Calculated properties

We ran r2SCAN ΔSCF on r2SCAN+rVV10 geometries on a surface In atom (bonded to 5 O, and to F of the adsorbate; 1.2 Å below the adsorbate-free surface's top heavy atom; one of 2 alike) beside reacted WF6 (split into F5W (on In and O) and F (on In)) on bare bixbyite In2O3(111) (coverage 0.56 per nm²) (remark: its lab check passed, but had no case like this; its calibration, in a metal, may not carry over; other products may be lower) and found that its BE(In 3d5/2) relative to E_vac of the surface prior to adsorption (single-line experimental calibration) is 449.59 eV.